Calculations on BInNP (P3m1) with HSE yield a calculated band-gap energy of 0.72 eV.